Calculations on an excess Ti atom in non-crystalline Cu₅₀Zr₅₀ (optimized from starting points in the largest free-volume pockets, avg. over sites) with RPBE on r²SCAN geometries (remark: not checked against measurements; a learned potential made the glass) yield a solution energy (against bulk Ti) of 0.56 eV and a solution energy at the easiest hop's saddle (against bulk Ti) of 1.20 eV.
With rev-vdW-DF2, we obtain for H₂O₂(ads) → OOH(ads) + H(ads) on Me-amd-precovered (2.5 nm⁻²) Rh(111) (1.57 nm² cell, Me-amd: N,N'-dimethylacetamidinate) (remark: a reactant or product has no intact minimum) a O-H distance in the transition state (breaking bond) of 1.51 Å, a magnitude of the transition state's imaginary frequency (rigid slab) of 440 cm-1, a net Bader charge on the adsorbate in the transition state of -0.39 e and a zero-point correction to the forward barrier of -0.19 eV.
With DFT-r2SCAN, we obtain for an O atom (bonded to 1 In, 1 Ga and 1 Zn; 2.66 Å from the defect) at interstitial H (charge -1; as H on metal; nearest metals In at 1.7 Å, Ga at 2.5 Å, Ga at 3.1 Å, Ga at 3.1 Å and In at 3.2 Å) in a-In–Ga–Zn–O with cation ratio In:Ga:Zn = 1:2:1 (remark: not checked against measurements; a learned potential made the glass; usually not the lowest form at this charge; without the cell's charged background, about 0.2 eV higher per unit of positive charge; with the core hole its sign may differ) an initial-state O 1s binding-energy shift (relative to its element's mean in the defect-free film) of -0.48 eV and an initial-state O 1s binding-energy shift (relative to the same atom without the defect) of -0.12 eV.
Calculations on the reaction Si-O + HF → Si-F + H-O of one molecule with one Si-O bond in Na₂Si₂O₅ in non-crystalline form (for one representative 1.67 Å Si–O bond, attacked Si coordinated by 4 O, leaving O by 2 Si, Si–O–Si angle 128°) with transition-state theory on r²SCAN+rVV10 (remark: not checked against measurements; a learned potential made the glass; other bonds change too; may be several orders of magnitude too high; the search is unsure in glasses with a metal; the highest of 2 saddles; includes the molecule's move from another atom, where it may react more easily; rough, as the saddle's unstable mode wasn't resolved; no tunnelling or back reaction) yield a log10 of the rate constant in s⁻¹ (once the molecule is beside the bond, 25 °C) of -15.7.
With r²SCAN+rVV10, we obtain for the etch step *TaOF + *F → TaOF2(g) (the Ta is an adatom, and takes F from the terrace) on Ta(110) at a terrace loading of 3.3 F/nm² (1.23 nm² surface cell) (remark: not checked against measurements; its electronic state is in doubt) a reaction energy (to the adsorbed products, before desorption) of 0.89 eV.
Calculations on the cleavage of the Si–Ge bond by HF in water for the SiH(GeH₃)F-GeH₃ cluster model of SiGe (associative pathway, 3 additional explicit waters, etchant concentration 1 mol/L) with r²SCAN-D4/SMD//B3LYP-D4 (remark: this method missed its lab check; the change with temperature is unreliable; ωB97M-V's barriers for Ge and SiGe are far above those from measured etch rates) yield a log10 of the Eyring rate per bond in s⁻¹ (80 °C, 1 mol/L of etchant) of 1.4.
With LAK on r²SCAN geometries, we obtain for the O atom (of those within 4 Å) whose 1s level changes most at an O vacancy holding one H (charge +1) in a-In–Ga–Zn–O with cation ratio In:Ga:Zn = 1:3:6 (remark: such values missed their lab check; a learned potential made the glass; some sites include a lasting rearrangement of the glass) a size of the quadrupole coupling C_Q of ¹⁷O (mean over the 8 sites where it's bonded to 1 Ga and 3 Zn) of 3.05 MHz and a size of the quadrupole coupling C_Q of ¹⁷O (mean over the 3 sites where it's bonded to 1 In, 1 Ga and 2 Zn) of 2.34 MHz.
Calculations on the aqueous [Ni(NH₃)(H₂O)₅]³⁺/²⁺ couple with LC-ωPBE-D3(BJ)/SMD//B3LYP-D4 with no outer waters and a literature proton hydration energy (remark: the same calculation in ωB97M-V/SMD missed its lab check; the method's mean absolute error on like measurements is 0.44 V) yield a standard reduction potential vs SHE of 3.15 V.
With HSE06 on r²SCAN geometries, we obtain for a Zn atom (bonded to 4 O; to 5 O without the defect; 2.41 Å from the defect) at an O vacancy with one H 2.3 Å away (charge +1; as H on metal; the missing O was bonded to 1 In, 1 Ga and 2 Zn; the metals nearest to the vacant site are Ga at 2.0 Å, Zn at 2.2 Å, Zn at 2.4 Å, In at 3.0 Å and Ga at 3.1 Å) in am-InGaZnO₄ (remark: such values missed their lab check; a learned potential made the glass) a quadrupole coupling C_Q of ⁶⁷Zn of 29.0 MHz.
With PBEsol ΔSCF on r²SCAN+rVV10 geometries, we obtain for a surface O atom (bonded to Zn, and to Si of the adsorbate; accepting an H bond from O; 0.7 Å above the adsorbate-free surface's top heavy atom) beside reacted SiHMe3 (split into C3H9Si (on O) and H (on Zn)) on (0001) face of wurtzite-structure ZnO after hydroxylation, carrying 5.6 OH bridges per nm² (adsorption density 0.92 nm⁻²) (remark: its lab check passed, but had no case like this; the slab has an unscreened polarization field; the slab's own field lowers the top's lines by roughly 0.2 eV against the substrate's; other products may be lower) a core-level O 1s binding energy (from the vacuum level of the adsorbate-free surface, calibrated to one measured line) of 533.44 eV and a core-level O 1s binding-energy shift (relative to the substrate's own line) of -0.09 eV.
With TASK on r²SCAN+rVV10 geometries, we obtain for (0001)-oriented wurtzite Al₀.₆₇Sc₀.₃₃N between short-circuited titanium-terminated TiN(111) electrodes (8 cation planes thick, ordered alloy with zigzag chains of the rarer cation, rock-salt TiN strained to fit the film, abrupt single-domain model, with Ta in place of the metal of the electrode's first plane at its top interface, at the bottom electrode) (remark: the same calculation in r2SCAN+rVV10 missed its lab check; the electrode is strained by up to 5.6%; an electrode reconstructed; includes any change in the interface's bonding) a change in the electron barrier on polarization switching (pointing away from the electrode minus toward it) of -1.16 eV.
With DFT-r2SCAN, we obtain for a Zn atom (bonded to 4 O at 1.93 to 2.09 Å) (the lower in coupling of 2 such) in amorphous In-Ga-Zn oxide (In:Ga:Zn = 1:1:4) (defect-free, quenched sample 6) (remark: such values missed their lab check; a learned potential made the glass) a quadrupole coupling C_Q of ⁶⁷Zn of -19.6 MHz and a field-gradient asymmetry η of 0.83.
Calculations on F substituting for O adjacent to La substituting for Zr (F_O–La_Zr) in HfZrO₄ (space group Pc) (polar orthorhombic phase, Hf and Zr in alternate (001) planes, charge +1, spin 1/2, on the O site with 2 Hf and 1 Zr at a mean 2.11 Å, about C1 symmetry, nucleus: Hf with 7 O at 2.01 to 2.33 Å, 2.09 Å from the atom with the most spin) with r²SCAN on HSE06 geometries (remark: a lower, rearranged state exists; the isotropic part lacks core polarization) yield an isotropic ¹⁷⁷Hf hyperfine coupling a of -20.6 MHz and an axial ¹⁷⁷Hf hyperfine coupling b (A∥ = a + 2b) of -0.90 MHz.
Calculations on Fe diffusion by exchange with a vacancy in Ti₂AlN (space group P6₃/mmc) (on the Al sublattice, in a pair with one Al vacancy) with DFT-r2SCAN yield a magnetic moment of Fe (at the transition state) of 2.83 μB, a relaxation volume (at the transition state) of 0.5 Å³, a shortest Fe-Ti distance (at the transition state) of 2.78 Å and a shortest Fe-Al distance (at the transition state) of 2.88 Å.
Calculations on MoO₂Cl₂ on 4H-SiC(0001̄) terminated by one H atom per surface C atom (not dissociated, surface concentration 1.02E14 cm-2) with r²SCAN+rVV10 (remark: the gap nearly closes, so it's sensitive to the cell and method) yield a net Bader charge on the adsorbate of -0.10 e and a vacuum level shift on adsorption of 0.56 eV.
Calculations on the aqueous conversion of [Mn(C2H5NO2)(OH)(H2O)4]²⁺ (octahedral, quintet, ligand bound by 1 carboxyl O, protonated at amine N) to [Mn(C2H4NO2)(H2O)4]²⁺ (octahedral, quintet, ligand bound by 1 amine N and 1 carboxyl O) (balanced by liquid water; ligand, in any protonation state: glycinate) with ωB97M-V/SMD//B3LYP-D4 with 12 explicit outer waters and a learned potential's vibrations (remark: not checked against measurements; unsure by about 10 kJ/mol) yield a standard Gibbs energy change at 25 °C of 12.0 kJ/mol.
Calculations on gaseous BeF2 (name: beryllium difluoride) with binary-encounter-Bethe (BEB) theory on G0W0 levels//ωB97X-D3(BJ) (remark: not checked against measurements) yield a total electron-impact ionization cross section at 20 eV of 0.526 Å², a total electron-impact ionization cross section at 30 eV of 1.72 Å², a total electron-impact ionization cross section at 50 eV of 2.99 Å², a total electron-impact ionization cross section at 70 eV of 3.53 Å², a total electron-impact ionization cross section at 100 eV of 3.78 Å² and a total electron-impact ionization cross section at 200 eV of 3.47 Å².
With LAK + Landauer transport, we obtain for the (505̄4) TB in TaN (WC structure) (remark: the same calculation in r2SCAN missed its lab check on pure metals' clean boundaries; a lower structure may exist; sensitive to the cell, as the crystal has few channels) a specific resistance of 129 fΩ m², a mean electron reflection probability of 77.0 % and a Landauer conductance per area of 0.005973 ×10¹⁵ S/m².
Calculations on an Al vacancy defect (Vac_Al) in rhombohedral LaAlO₃ (space group R3̄c) (μ_tot(q = -1) = 0 μB, μ_tot(q = -2) = 1 μB) with DFT-r2SCAN (remark: one charge is never the lowest (negative U); the spin is unsure; one vibration describes it poorly; from an extrapolated curve; such barriers missed their lab check, and real ones can be far lower) yield a classical capture barrier from the configuration-coordinate curves (electron capture at charge -1) of 0.02 eV.
With r²SCAN-D4/SMD//B3LYP-D4, we obtain for the cleavage of the Sc–O bond by HF in water for the Sc(OH)₂(H₂O)-OSc(OH)₂(H₂O) cluster model of Sc₂O₃ (explicit solvation by 3 further H2O, 1 mol dm⁻³ etchant, mechanism in which the metal first coordinates the new ligand) (remark: this method missed its lab check; includes the metal's uptake of water; the metal may hold too few waters; forms with a further bridge, which can be much lower, were left out) a Gibbs energy of the reactant complex relative to the separated reactants (25 °C) of -91.1 kJ/mol, a Gibbs energy of the first transition state relative to the separated reactants (Sc-F forms, 25 °C) of -70.7 kJ/mol, a Gibbs energy of the intermediate relative to the separated reactants (with the bond whole and a new group other than water on the metal, 25 °C) of -119.4 kJ/mol and a Gibbs energy of the second transition state relative to the separated reactants (Sc-O breaks, 25 °C) of -85.4 kJ/mol.
Calculations on aqueous [WO(C2O4)3]²⁻ (pentagonal bipyramidal, singlet, ligand bound by 6 carboxyl O; ligand, in any protonation state: oxalate) with B3LYP-D4/C-PCM with 12 explicit outer waters yield a mean bond length from W to the ligand's carboxyl O of 2.079 Å, a mean bond length from W to oxo of 1.700 Å, a number of hydrogen bonds donated to the outer waters of 0.00 and a number of hydrogen bonds accepted from the outer waters of 6.
Calculations on an O atom (bonded to 3 In and 1 Zn; 3.69 Å from the defect) at an O vacancy (charge +2; the missing O was bonded to 2 In and 1 Zn; nearest metals Zn at 2.2 Å, In at 2.3 Å, In at 2.4 Å, Zn at 2.7 Å and In at 3.0 Å) in a-In–Ga–Zn–O with cation ratio In:Ga:Zn = 3:1:2 with LAK on r²SCAN geometries (remark: such values missed their lab check; a learned potential made the glass; includes a lasting rearrangement of the glass) yield a quadrupole coupling C_Q of ¹⁷O of -1.52 MHz.
Calculations on an O atom (bonded to 3 In and 1 Zn; 3.59 Å from the defect) at an O vacancy holding one H (charge +1; as H on metal; the missing O was bonded to 3 In and 1 Zn; nearest metals Zn at 2.0 Å, In at 2.1 Å, In at 2.2 Å, In at 2.8 Å and In at 3.5 Å) in a-In-Zn-O (cation ratio In:Zn = 2:1) with DFT-r2SCAN (remark: such values missed their lab check; a learned potential made the glass; the sign means little, as η is near 1) yield a quadrupole coupling C_Q of ¹⁷O of 2.73 MHz and a field-gradient asymmetry η of 0.97.
With DFT-HSE06, we obtain for Ta substituting for Hf adjacent to a H interstitial (Ta_Hf–Hᵢ) in ferroelectric orthorhombic HfO₂ (charge -3, spin 1/2, about C1 symmetry, nucleus: Ta with 1 H at 1.79 Å and 6 O at 2.11 to 2.35 Å, part of the defect and with the most spin) (remark: transition-metal guests' couplings missed their lab check; much of the isotropic part may be the PAW potential's error; the PAW potential made test molecules' isotropic parts too large; the electron may be partly the host's own; the orbital term is left out, and may be large; the isotropic part lacks core polarization; in a test radical the isotropic part was over 25% off the all-electron value) a principal ¹⁸¹Ta hyperfine value (smallest in size) of -196 MHz, a principal ¹⁸¹Ta hyperfine value (middle in size) of -325 MHz and a principal ¹⁸¹Ta hyperfine value (largest in size) of -362 MHz.